AuK₃I₂ (#139) by DFT (PBEsol) (remark: without LO-TO splitting) -> maximum zone-center phonon frequency (no LO-TO splitting) 119 cm-1
Ba2SrCa (P4mm) by r2SCAN+SOC -> mean atomic volume 57.1 Å^3/atom